formula, case, theory, remark, result
the gas-phase dissociative electron attachment e⁻ + WHCl4 → WCl4 + H⁻, -, CCSD(T)//ωB97X-D3(BJ), not checked against measurements, thermochemical onset at 0 K 1.19 eV
NO on W(110) with one threefold-hollow O per two surface W atoms in a (2×1) arrangement, "coverage 0.88 × 10¹⁴ cm⁻², molecular state", r2SCAN+rVV10, not checked against measurements, adsorption energy (negative if bound) -3.05 eV